Calculated properties

Crystal	Space group	System	Functional	Remark	Result
CSi	P63mc, No. 186	4H, relaxed (pure) shear in the (11-22)[11-2-3] system	r2SCAN	-	strain energy (at 21% shear strain) 296.3 meV/atom; strain energy (at 24.5% shear strain) 404.4 meV/atom; strain energy (at 28% shear strain) 526.9 meV/atom; strain energy (at 29.8% shear strain) 596.6 meV/atom; strain energy (at 31.5% shear strain) 667.1 meV/atom; strain energy (at 33.2% shear strain) 744.7 meV/atom
wurtzite Al0.75Sc0.25N with Mg on 2.08% of the cation sites and Si on 2.08% of the cation sites	-	stress-free, one quasi-random Al34Sc12SiMgN48 cell, single domain	PBEsol	not checked against measurements	elastic constant C11 309 GPa; elastic constant C12 143 GPa; elastic constant C13 127 GPa; elastic constant C33 227 GPa; elastic constant C44 97 GPa
Ru(0001) with one hcp-bound O atom per four top-layer Ru atoms (2×2 periodicity)	-	Cl atom (in Cl2Si; bonded to Si) of reacted SiHCl3 (split into Cl2Si (on O and Ru), H (on Ru) and Cl (on Ru)), surface coverage 0.99 nm⁻²	r²SCAN on r²SCAN+rVV10 geometries	other products may be lower	Bader charge of Cl (ground state) -0.73 e; Bader charge of Cl (with the core hole, counting its charge) -0.04 e; adsorbate's gain of Bader electrons with the core hole (which overstates the charge transfer) 0.71
CH3OH* → CH3* + OH* on CO-precovered Rh(111) (6.0 CO/nm²)	-	1.01 nm² of surface per periodic cell	r²SCAN+rVV10//rev-vdW-DF2	not checked against measurements; the slab's lower magnetic state isn't used	reaction energy (each species adsorbed separately) 0.08 eV
CsCl-type RuAl Σ3 (112)[1-10] symmetric tilt boundary with W replacing Al	-	number of solute atoms per unit GB area = 2.29 nm⁻²	r2SCAN	-	shortest W-Ru distance 2.55 Å; shortest W-Al distance 3.01 Å; Bader charge of the W solute 0.85 e; expansion normal to the boundary, relative to the clean one 0.06 Å
Ge-Ge bond cleavage in Ge(GeH3)2F-GeH3 (a cluster model of germanium) by HF2⁻ in aqueous solution	-	microsolvated by 3 extra waters, 1 mol/L etchant, associative route	PBE0-D3(BJ)/SMD//B3LYP-D4	this method missed its lab check; the change with temperature is unreliable; ωB97M-V's barriers for Ge and SiGe are far above those from measured etch rates	log10 of the Eyring rate per bond in s⁻¹ (80 °C, 1 mol/L of etchant) -8.8
gas-phase proton-transfer reaction SiH2Cl2 + HI → SiHCl2I + H2	-	-	transition-state theory with Eckart tunneling on CCSD(T)//ωB97X-D3(BJ)	the same calculation in ωB97M-V missed its lab check on rates; its basis overbinds saddles with such heavy atoms, so the barrier is probably too low	log10 of the rate constant in cm³ molecule⁻¹ s⁻¹ (100 °C, high-pressure limit) -36.3; log10 of the rate constant in cm³ molecule⁻¹ s⁻¹ (200 °C, high-pressure limit) -31.3; log10 of the rate constant in cm³ molecule⁻¹ s⁻¹ (300 °C, high-pressure limit) -28.1; log10 of the rate constant in cm³ molecule⁻¹ s⁻¹ (400 °C, high-pressure limit) -25.7
CH3OH adsorbed on Si-terminated IrSi(011) (axes b < a < c)	-	-	detailed balance with unit sticking on rev-vdW-DF2	this method missed its lab check on binding energies	log10 of the desorption rate constant in s⁻¹ (200 °C) 6.7; log10 of the desorption rate constant in s⁻¹ (300 °C) 8.3; log10 of the desorption rate constant in s⁻¹ (400 °C) 9.4
polar o-ZrO2 with 6.25% of the cations replaced by Ti	-	one Zr30Ti2O64 quasi-random supercell as a single-domain (001) film, equibiaxial strain of -2%, Voigt axes set with 1 on the long axis and 3 on the polarization vector counted from the fluorite structure	r²SCAN+rVV10	not checked against measurements	piezoelectric constant d33,f of a clamped film (along its normal) -2.57 pm/V
an adlayer of CH3 on Si-terminated tetragonal MoSi2(112)	-	1.24 nm² cell	optB88-vdW//rev-vdW-DF2	not checked against measurements	mean adsorption energy per adsorbate (negative if bound) (0.8 per nm²) -2.82 eV; mean adsorption energy per adsorbate (negative if bound) (3.2 per nm²) -2.74 eV; mean adsorption energy per adsorbate (negative if bound) (4.8 per nm²) -2.67 eV
clean (001) surface of C54-TiSi2	-	reaction Hf(NMe2)4 → Hf(NMe2)3* + NMe2* (Hf(NMe2)4 = tetrakis(dimethylamido)hafnium) at a full inhibitor layer of acetic acid (bound by AcOH → C2H3O2* + H*; 3.2 per nm²), less one molecule per cell,, cell footprint 1.57 nm²	r²SCAN+rVV10	not checked against measurements; other bonds change too; the slab has a lower form	reaction energy (from the separated reactants to the adsorbed products) 0.13 eV
gas-phase reaction SiF3(OiPr) → SiHF3 + Me2CO	-	-	ωB97M(2)//PBE0-D3(BJ)	not checked against measurements	activation enthalpy at 298 K (one step) 288.8 kJ/mol
AlN	-	complex formed by substitutional S on the N site and a N vacancy defect (S_N–Vac_N), charge state 0	r2SCAN	such values missed their lab check, which had only other elements	initial-state Al 2p binding-energy shift from the perfect crystal (one atom 3.4 Å from the defect's centre) -0.08 eV; initial-state Al 2p binding-energy shift from the perfect crystal (one atom 3.5 Å from the defect's centre) 0.12 eV; initial-state Al 2p binding-energy shift from the perfect crystal (one atom 3.6 Å from the defect's centre) 0.38 eV
zincblende GeSi	F-43m, No. 216	substitutional Na on the Ge site (Na_Ge)	HSE06	not converged with the cell's size	zero phonon line (hole capture at charge -2) 0.73 eV
Cu(111) clean surface	-	reaction F* + H* → HF (ligand's removal by adsorbed hydrogen; following HF → F* + H*), cell cross-section 0.88 nm² parallel to the surface	RPBE//r²SCAN+rVV10	not checked against measurements	reaction energy (to the separated products) -0.17 eV; reaction energy (to the adsorbed products, before desorption) -0.16 eV; desorption energy of the gaseous product -0.01 eV
Au	Fm-3m, No. 225	freestanding (111) thin film (t = 4.05 nm), 17 ML, T = 300 K, I ∥ [1-21]	r2SCAN	not checked against measurements	ballistic conductance per width 43.3 G₀/nm; ballistic conductance per cross-sectional area 0.827 ×10¹⁵ S/m²; ratio to the bulk's ballistic conductance per area 0.956; ratio to the bulk's conductivity (at the same constant relaxation time) 0.946
CH3C(ads) → CH3(ads) + C(ads) on Si-terminated CoSi2(111)	-	-	r²SCAN+rVV10//rev-vdW-DF2	not checked against measurements; the surface itself rearranges	reaction energy (each species adsorbed separately) 0.49 eV
CH3CCH2* → CH2CCH2* + H* on Ni/Si-terminated NiSi(111)	-	-	optB88-vdW//rev-vdW-DF2	the same calculation in rev-vdW-DF2 missed its lab check	activation barrier from the adsorbed reactant 1.59 eV
NiSbZr	Pnma, No. 62	r²SCAN meta-GGA geometry, axes labelled c, a, b from longest to shortest	HSE06	-	mean Fermi velocity 4.52 ×10⁵ m/s
freestanding Hf0.5Zr0.5O2 membrane with (101) faces and 12 cation layers, derived from the centrosymmetric Pbcn polymorph	-	indices defined for lattice constants 4.9, 5.7, 5.2 Å, hafnium and zirconium occupying alternate planes, nothing adsorbed	r²SCAN+rVV10	this method missed its lab check	change from the bulk in the spacing between cation layers 1 and 2 (counted from the face with the higher vacuum level) -51.6 %; change from the bulk in the spacing between cation layers 2 and 3 (counted from the face with the higher vacuum level) 22.6 %; change from the bulk in the spacing between cation layers 3 and 4 (counted from the face with the higher vacuum level) -5.7 %; change from the bulk in the spacing between cation layers 4 and 5 (counted from the face with the higher vacuum level) 3.8 %; change from the bulk in the spacing between cation layers 5 and 6 (counted from the face with the higher vacuum level) -3.3 %; change from the bulk in the spacing between cation layers 6 and 7 (counted from the face with the higher vacuum level) 2.8 %
m-HfO2	-	substitutional Na on the Hf site (Na_Hf)	DD-RSH-CAM	-	distance from the Na atom to its nearest neighbour, O (charge +1) 2.03 Å; displacement of the Na atom from the lattice site (charge +1) 0.66 Å; distance from the Na atom to its nearest neighbour, O (charge 0) 2.13 Å; displacement of the Na atom from the lattice site (charge 0) 0.29 Å; distance from the Na atom to its nearest neighbour, O (charge -1) 2.18 Å; displacement of the Na atom from the lattice site (charge -1) 0.20 Å
tetragonal (P42/nmc) ZrO2 with Ga on 6.25% of the cation sites and compensating vacancies on 1.56% of the O sites	-	clamped to the polar phase's (111) plane at -3% biaxial strain, in its own lowest orientation, one quasi-random Zr30Ga2O63 cell	r²SCAN+rVV10	this method missed its lab check; the tetragonal cell is distorted, and is tetragonal only on average	mean static permittivity (at fixed strain) 32.0; static permittivity normal to the film (at fixed strain, with its fourfold axis at about 55° to the film's normal) 37.7; lowest principal static permittivity (at fixed strain) 18.5; middle principal static permittivity (at fixed strain) 32.1; highest principal static permittivity (at fixed strain) 45.4
gas-phase reaction [AlCl2Br]2 → 2 AlCl2Br	-	-	ωB97M(2)//PBE0-D3(BJ)	-	dissociation enthalpy at 298 K 124.6 kJ/mol
Hf-substituted rutile TiO2 (1 Hf_Ti per 8-f.u. cell)	-	(110) film biaxially strained by 0%, C2/m structure, indexed on the parent rutile cell with a ≤ b, single domain, clamped at constant strain, 0 K	r²SCAN+rVV10 with PBEsol's Born charges and ε∞	this method missed its lab check; for one orientation of the dopants; undoped rutile TiO2 comes out much too soft	lowest principal static permittivity 157; middle principal static permittivity 181; highest principal static permittivity 259
V_O in a-In-Zn-O (In:Zn = 1:5)	-	-	DD-PBE0	a learned potential made the glass; not checked against measurements; some of its traps are shallow in r2SCAN, and may ionise in a larger cell	standard deviation over sites of the transition level (+2/0) 0.34 eV; standard deviation over sites of the transition level (+2/0, after any downhill hop at each charge) 0.32 eV; standard deviation over sites of the transition level (+2/0, with both charges kept at one site) 0.30 eV
NaCl-type AgF	-	DFT-r2SCAN optimised crystal structure	PBEsol	it has a gap, or nearly one, in some functional, so may be no metal; the lattice has imaginary phonons at 295 K in one or more functionals	product ρλ of resistivity and mean free path (constant mean free path) 61.7 ×10⁻¹⁶ Ω m²
the gas-phase reaction Sr(NEt2)2 → SrH(NEt2) + EtN=CHMe	-	-	ωB97M-V//PBE0-D3(BJ)	not checked against measurements; the saddle lies below the separated products	activation enthalpy at 298 K (one step) 82.0 kJ/mol; Gibbs energy of activation at 298 K and 1 bar (one step) 85 kJ/mol; Gibbs energy of activation at 500 K and 1 bar (one step) 86 kJ/mol; Gibbs energy of activation at 700 K and 1 bar (one step) 87 kJ/mol
[Ba(C5H7O2)(H2O)7]⁺(aq)	-	distorted tricapped trigonal prismatic, singlet, ligand bound by 2 carbonyl O; ligand, in any protonation state: acetylacetonate	B3LYP-D4/C-PCM with no outer waters	-	shortest bond length from Ba to the ligand's carbonyl O 2.760 Å; longest bond length from Ba to the ligand's carbonyl O 2.765 Å; shortest bond length from Ba to water 2.818 Å; longest bond length from Ba to water 2.939 Å
Ta	Im-3m	in tension along [100], other stresses relaxed	RPBE	the same calculation in r2SCAN missed its lab check	ideal tensile strength (first peak of the true stress) 12.4 GPa
single Ru atom on freestanding graphene with a V3 defect	-	-	r²SCAN+rVV10	not checked against measurements; leaving the opening costs more	barrier to pass through the sheet from where it lands 0.24 eV
ZrB2	P6/mmm	dissolved Co, rich limits set by the pure elements or spontaneous vacancies, ignoring other compounds	PBEsol on r²SCAN geometries	the same calculation in r2SCAN missed its lab check; may not be converged with the cell's size; this route is in doubt	equilibrium activation energy of diffusion by Zr vacancies, from its most stable site (Zr-rich) 13.73 eV; equilibrium activation energy of diffusion by Zr vacancies, from its most stable site (B-rich) 6.83 eV
otherwise clean (10-10)-oriented GaN surface	-	reaction N2H4(g) + H* → N2H3* + H2(g) (exchange with a surface group; the molecule's H atom bonds to the surface group's H atom, and the rest of the molecule stays on the surface) at a surface Ga atom, cell cross-section 1.32 nm² parallel to the surface	transition-state theory on r²SCAN+rVV10	not checked against measurements; the barrier may be largely the molecule's release from another site	log10 of the rate of crossing the barrier in s⁻¹ (from the gas at 1 Torr, per free site, 700 °C) 1.8; log10 of the rate of crossing the barrier in s⁻¹ (from the gas at 1 Torr, per free site, 900 °C) 1.7; log10 of the rate of crossing the barrier in s⁻¹ (from the gas at 1 Torr, per free site, 1100 °C) 1.8; log10 of the rate constant of crossing the barrier in s⁻¹ (from the adsorbed state, 700 °C) 3.0; log10 of the rate constant of crossing the barrier in s⁻¹ (from the adsorbed state, 900 °C) 4.8; log10 of the rate constant of crossing the barrier in s⁻¹ (from the adsorbed state, 1100 °C) 6.1